Q: What does r2SCAN give for Ta3Ru2Pt [#51]?
A: The average net Bader charge per Ta atom is 1.24 e, the average net Bader charge per Ru atom is -1.11 e and the average net Bader charge per Pt atom is -1.50 e.

Task: estimate the r2SCAN result for CsBaPaO4 [#107].
Answer: average net Bader charge per Cs atom 0.81 e, average net Bader charge per Ba atom 1.60 e, average net Bader charge per Pa atom 2.88 e and average net Bader charge per O atom -1.32 e